DFT results

RuCuZn2 (10-10) surface (R-3m), 7.7 Å thin film; HSE (remark: doubtful: it includes the strain energy of another functional's geometry); γ_surf 1.52 J/m2
MgZrPdZn (110) surface (F-43m), 4.6 Å thin film; GGA-PBEsol; γ_surf 1.50 J/m2
CaMnIrGe2 (100) surface (I-4m2), 6.0 Å thin film; rVV10 (remark: doubtful: it includes the strain energy of another functional's geometry); γ_surf 1.43 J/m2
Be2Hf (11-20) surface (P6/mmm), 5.6 Å thin film; HSE (remark: doubtful: it includes the strain energy of another functional's geometry); γ_surf 2.71 J/m2
NaAsS2 (001) surface (C2/c), 5.5 Å thin film; PET-OMat-S (machine-learned potential); γ_surf 0.09 J/m2
Pd5Sn2 (Ibam), (010) surface, 12.5 Å film; PET-OMAD-S (machine-learned potential); γ_surf 1.52 J/m2
Ir3RhIn4 (I4/mmm), (100) surface, 6.9 Å film; r²SCAN; γ_surf 1.23 J/m2
V2Mo13 (010) surface (P-1), 12.7 Å thin film; BLYP (remark: doubtful: it includes the strain energy of another functional's geometry); γ_surf 2.38 J/m2
titanium orthosilicate (010) surface (P2_1/c), 8.8 Å thin film; HISS (remark: doubtful: it includes the strain energy of another functional's geometry); γ_surf 0.96 J/m2
Ba2CaFeO6 (110) surface (Fm-3m), 11.5 Å thin film; HSE (remark: doubtful: it includes the strain energy of another functional's geometry); γ_surf 0.87 J/m2
HfMoN2 (11-20) surface (P-6m2), 7.3 Å thin film; GGA-PBEsol; γ_surf 2.43 J/m2
In3Ga2P2Sb3 (11-20) surface (R3m), 4.3 Å thin film; r2SCAN+D4; γ_surf 0.45 J/m2
PdPt2NiGe2 (11-20) surface (P3m1), 6.0 Å thin film; r²SCAN; γ_surf 1.51 J/m2
Sr2Au2Al (100) surface (Fdd2), 5.4 Å thin film; r²SCAN; γ_surf 0.74 J/m2
Rb2MgCl2I2 (100) surface (I4/mmm), 10.2 Å thin film; r2SCAN+rVV10; γ_surf 0.29 J/m2
V2Mo (110) surface (I4/mmm), 6.4 Å thin film; HSE (remark: doubtful: it includes the strain energy of another functional's geometry); γ_surf 2.91 J/m2
Nb2Al3 (C2/m), (110) surface, 9.7 Å film; optB86b-vdW (remark: doubtful: it includes the strain energy of another functional's geometry); γ_surf 2.42 J/m2
CoAuCuSn3 (10-10) surface (P-3m1), 7.0 Å thin film; HSE (remark: doubtful: it includes the strain energy of another functional's geometry); γ_surf 0.95 J/m2
Gd2AgZn (110) surface (P4/mmm), 10.1 Å thin film; SevenNet-l3i5 (machine-learned potential); γ_surf 0.64 J/m2
LiAgC2 (11-20) surface (P-6m2), 5.6 Å thin film; r²SCAN; γ_surf 0.33 J/m2
Y2IrNi (010) surface (P2_1/m), 8.1 Å thin film; HISS+SOC (remark: doubtful: it includes the strain energy of another functional's geometry); γ_surf 1.46 J/m2
W2MoN3 (11-20) surface (P-6m2), 4.3 Å thin film; GGA-PBEsol; γ_surf 2.32 J/m2
Sc2PAs (11-20) surface (R-3m), 3.8 Å thin film; SCAN+rVV10 (remark: doubtful: it includes the strain energy of another functional's geometry); γ_surf 1.40 J/m2
Au2AgAl (110) surface (P4/mmm), 8.7 Å thin film; LDA (VWN) (remark: doubtful: it includes the strain energy of another functional's geometry); γ_surf 1.20 J/m2
L21 ScCu2Al (110) surface, 6.5 Å thin film; GGA-PBEsol; γ_surf 1.66 J/m2
Rh3Ga (111) surface (Pm-3m), 13.1 Å thin film; r2SCAN+SOC; γ_surf 1.64 J/m2
LuBiO4 (010) surface (C2/c), 5.5 Å thin film; HSE; γ_surf 1.16 J/m2
LaZn2In (001) surface (Pmma), 23.0 Å thin film; SevenNet-l3i5 (machine-learned potential); γ_surf 0.26 J/m2
Nb4N5 (110) surface (I4/m), 4.8 Å thin film; PET-OMat-S (machine-learned potential); γ_surf 1.93 J/m2
CaRh2Al2 (100) surface (P4/mbm), 3.7 Å thin film; GGA-PBEsol; γ_surf 2.02 J/m2
KScSeTe (11-20) surface (R3m), 6.1 Å thin film; HSE03 (remark: doubtful: it includes the strain energy of another functional's geometry); γ_surf 0.49 J/m2
Sc3RhGa2 (110) surface (P4/mmm), 4.6 Å thin film; PET-OMAD-S (machine-learned potential); γ_surf 1.37 J/m2